Computed values

According to transition-state theory on rev-vdW-DF2//r2SCAN+rVV10, the reaction [C8H17S]* + MoCl5 → Cl* + [C8H17S]MoCl4 at a full inhibitor layer of 1-octanethiol (bound by OctSH → C8H17S* + ½ H2; 6.1 per nm²) on clean W(110) (1.48 nm² cell, gas at 10 Pa) (remark: not checked against measurements; a higher saddle may lie on the way; from a constrained structure, not a true saddle; other bonds change too; the adsorbed precursor is ionized, so this holds only at about one per cell; the separated products may be too high; the top may be a constrained point on the way into the layer; with estimated vibrations) has a log10 of the site-normalised net rate (s⁻¹) at 250 °C, parallel reactions not considered of -26.2, a log10 of the site-normalised net rate (s⁻¹) at 400 °C, parallel reactions not considered of -20.7 and a log10 of the site-normalised net rate (s⁻¹) at 550 °C, parallel reactions not considered of -17.2.